a mean-field microkinetic model on r²SCAN+rVV10//rev-vdW-DF2 (worse than guessing on published processes) predicts that thermal ALD of NiSi2 on Si-terminated NiSi2(111) from Ni(iPr-dad)2, then SiHCl3, then H2 (doses: 10 Pa for 2 s then 100 Pa for 10 s then 100 Pa for 10 s, with 5 s purges, iPr-dad: 1,4-diisopropyl-1,4-diazabutadiene) (remark: this model missed its lab check; growth from the precursor alone may be false; the model has no sink for the precursor's carbon, so any that stays limits growth; some by-products' volatility is assumed; saturation is unsure, as dense layers rebuild the surface; no growth of NiSi2, with solid C favoured; that may be false, as this functional puts deposition too far uphill; not yet steady) has a net Ni growth per cycle (300 °C) of 0.035 atoms/nm² and a net Si growth per cycle (300 °C) of 0.032 atoms/nm².
transition-state theory on PBE0-D3(BJ) gives the gas-phase reaction Hf(OMe)3(OEt) → Hf(OH)(OMe)3 + C2H4 (remark: not checked against measurements) a log10 of the high-pressure rate constant in s⁻¹ (200 °C) of -16.5, a log10 of the high-pressure rate constant in s⁻¹ (300 °C) of -11.2 and a log10 of the high-pressure rate constant in s⁻¹ (400 °C) of -7.4.
r²SCAN+rVV10//rev-vdW-DF2 predicts that CH₃NC on the Co/Si-terminated (100) surface of CoSi (remark: the same calculation in rev-vdW-DF2 missed its lab check; the slab's lower magnetic state isn't used) has a formation energy (against CH4(g), NH3(g) and H2(g)) of 2.62 eV.
rev-vdW-DF2 gives an ordered monolayer of the carboxylic acid C19H38O2 (R-COOH → RCOO* + ½ H2, R = octadecyl) on pristine Au(111) (3.92 molecules/nm², 2 per cell) (remark: this kind of calculation missed its lab check; without the herringbone reconstruction) a monolayer thickness (from the uncoated surface's top atom to the molecules', not counting H) of 17.7 Å.
DFT-r2SCAN predicts that Zn replacing Ti (Zn_{Ti}) in rutile titanium dioxide (space group P4₂/mnm) (remark: this charge state isn't settled) has a local moment on the Zn atom (charge +1, in its PAW sphere) of 0.04 μB.
transition-state theory on rev-vdW-DF2//r²SCAN+rVV10 predicts that the reaction N-H* + HfCp2Cl2 → N-Hf(C5H5)2Cl* + HCl (HfCp2Cl2 = dichlorobis(cyclopentadienyl)hafnium) on a-Si₃N₄ with an areal density of 4.3 per nm² for NH₂ and 4.3 per nm² for NH (supercell area 1.16 nm², p_gas = 10 Pa) (remark: this method missed its lab check on sticking probabilities; its edge-sharing tetrahedra may be unusually reactive; one patch of a glass that a learned potential made; the slab has a lower form) has a log10 of the reaction probability per collision (250 °C) of -7.3.
rev-vdW-DF2 predicts that solid Ga(CH2SiMe3)3 (CH2SiMe3 has SMILES C[Si](C)(C)[CH2-]) (molecular crystal, space group P-1, 2 formula units per primitive cell, hypothetical packing copied from the In analogue) has a mean Ga-C bond length of 1.990 Å, a shortest intermolecular H-H contact of 2.19 Å, a shortest intermolecular C-H contact of 2.84 Å, a shortest intermolecular Si-H contact of 3.42 Å and a shortest intermolecular Ga-Ga contact of 3.60 Å.
PBE0-D3(BJ) gives the gas-phase reaction Mo(CO)5(thf) → Mo(CO)4(thf) + CO (thf: tetrahydrofuran) a Mo-C distance to the leaving ligand in the reactant of 2.041 Å, a total Wiberg-Mayer bond order to the leaving ligand of 0.83, a relaxed force constant of the bond that breaks of 198 N/m, a Bader charge on the leaving ligand in the reactant of -0.27 e and an electronic dissociation energy to unrelaxed fragments of 189 kJ/mol.
RPBE on rescaled r²SCAN geometries predicts that interstitial Br in TiSi2 (space group Fddd) (most stable site, Br takes a site of Si and pushes that atom out, Br next to 5 Ti and 10 Si, host Si displaced off the lattice sites, Br taken from Br2 gas) (remark: not checked against measurements) has a solution energy (without zero-point energy) of 4.32 eV and a solution energy (with zero-point energy from r2SCAN) of 4.34 eV.
DFT-HSE06 gives interstitial H complexed with Al replacing Si (Hᵢ–Al_{Si}) in α-quartz silica (q = +1, S = 1/2, approximately C1 symmetry) (remark: HSE06, which gave the structure, may spread the hole too far) a net spin on all the Al atoms of -0.01 electrons, a net spin on all the H atoms of 0.00 electrons, a net spin on all the O atoms of 1.03 electrons and a net spin on all the Si atoms of -0.02 electrons.
DFT-r2SCAN gives an O atom (bonded to 1 In, 1 Ga and 1 Zn; 2.39 Å from the defect) at interstitial H (charge -1; as H on metal; nearest metals Ga at 1.7 Å, Ga at 1.8 Å, Ga at 2.5 Å, In at 2.8 Å and Ga at 3.2 Å) in InGaZnO₄ quenched into the amorphous state at 270 K ps⁻¹ (remark: not checked against measurements; a learned potential made the glass; usually not the lowest form at this charge; includes a lasting rearrangement of the glass; without the cell's charged background, about 0.2 eV higher per unit of positive charge; with the core hole its sign may differ) an initial-state O 1s binding-energy shift (relative to its element's mean in the defect-free film) of -1.03 eV and an initial-state O 1s binding-energy shift (relative to the same atom without the defect) of -0.62 eV.
HSE06 on r²SCAN geometries gives a Zn atom (bonded to 5 O; 2.55 Å from the defect) at interstitial H (charge -1; as a hydroxyl; nearest metals Zn at 2.3 Å, Zn at 2.5 Å, Zn at 2.7 Å, In at 2.7 Å and In at 2.8 Å) in amorphous In-Ga-Zn oxide (In:Ga:Zn = 4:2:3) (remark: such values missed their lab check; a learned potential made the glass; it may ionize in a larger cell; metals trap two of the electrons, and in HSE06 such forms are almost never as stable as charge +1) a quadrupole coupling C_Q of ⁶⁷Zn of 38.5 MHz.
r²SCAN+rVV10 predicts that a freestanding (101)-oriented ZrO₂ thin film 8 cation layers thick, cut from the ferroelectric orthorhombic Pca2_1 phase (after in-plane cell relaxation, using pre-relaxation areas, no surface passivation, c as polar axis, P+ and P− faces as cut) (remark: not checked against measurements; the film left that phase as it relaxed, and what it became depends on the search) has an effective coordination number in cation layer 1 (counted from the polarization's positive face) of 4.9, an effective coordination number in cation layer 2 (counted from the polarization's positive face) of 6.3, an effective coordination number in cation layer 3 (counted from the polarization's positive face) of 6.4, an effective coordination number in cation layer 4 (counted from the polarization's positive face) of 6.6, an effective coordination number in cation layer 5 (counted from the polarization's positive face) of 6.0 and an effective coordination number in cation layer 6 (counted from the polarization's positive face) of 7.1.
RPBE ΔSCF on r²SCAN+rVV10 geometries predicts that a C atom (in C4CrO4; bonded to O and Cr; one of 2 alike) of reacted Cr(CO)6 (split into C4CrO4 (on Ru) and 2 × CO (on Ru)) on bare Ru(0001) (coverage 0.99 per nm²) (remark: its lab check passed, but had no case like this; other products may be lower) has a core-level C 1s binding energy (from the Fermi level, calibrated to one measured line) of 285.16 eV.
r²SCAN+rVV10 gives a pseudomorphic V film on Ir(111) (3 ML thick) a work function of 4.45 eV, a shortest distance from the first layer to substrate Ir of 2.60 Å, a Bader charge per atom of the first layer of 0.48 e, a magnitude of the top layer's Hirshfeld spin moment per atom of 1.29 μB and a top layer's d-band centre relative to the Fermi level of 0.71 eV.
HSE06 on r²SCAN+rVV10 geometries predicts that layered hexagonal (held flat) Ga0.75Sc0.25N with In on 8.33% of the cation sites (stress-free, one quasi-random Ga32Sc12In4N48 cell) (remark: not checked against measurements) has a highest filled level relative to the wurtzite phase's (aligned at the anions) of 0.72 eV and a lowest empty level relative to the wurtzite phase's (aligned at the anions) of 0.00 eV.